| Compound | Symmetry | Method | Remark | Alloy formation enthalpy from the Amm2 parent compounds CdZn₃O₄ and CdZn₃S₄ [meV/atom] |
|---|---|---|---|---|
| CdZn3S3O | Amm2 | PBE+U | doubtful: it includes the strain energy of another functional's geometry | 105.5 |